DFT results

Within GGA-PBEsol, BaSrZrGeO6 [No. 216] is found to have an atomic volume of 12.8 Å³/atom.

Ga3N2As [I-4m2] (-3% biaxial strain in the (100) plane) was studied in AM05, where its atomic volume equals 14.0 Å³/atom.

cubic GeTiO3 was studied in r²SCAN, where its atomic volume equals 11.5 Å³/atom.

Within GGA-PBE, the tin tungsten oxide SnWO5 [No. 107] (at 1.5 GPa) is found to have an atomic volume of 18.8 Å³/atom.